crystal	space group	case	theory	result
TaWCP	P3m1	-	PBE	near-Fermi-level density of states (DOS, window half-width ≈ 0.2 eV) 0.923 states/eV per atom; average band velocity magnitude at EF 2.677 10⁵ m/s
Li2MgSi2O6	R-3, rhombohedral	12 GPa	revPBE	direction-averaged hole mass mh (harmonic mean) 2.079 m0